crystal, symmetry, system, method, remark, result
CsRbS, "P42/mmc, No. 131", -, HSE, -, cell length a 5.655 Å; unit-cell parameter c 7.999 Å; crystal density 3.252 g/cc; average nearest-neighbour interatomic distance 3.463 Å
Cu2Ga2STe3, "C2, No. 5", biaxially strained by +1% in the (001) plane, HSE, -, cell length a 13.08 Å; b lattice parameter 5.969 Å; unit-cell parameter c 5.830 Å; crystal density 5.543 g/cc; average nearest-neighbour interatomic distance 2.445 Å; shortest bond length from Ga to its first coordination sphere 2.357 Å
Al3AsInN3, "R3m, No. 160", -, HSE, doubtful: it includes the strain energy of another functional's geometry, E_f -0.55 eV atom⁻¹
KRb3SeTe, R3m, -, MACE-MPA-0 (machine-learned potential), -, atomic volume 47.6 A^3/atom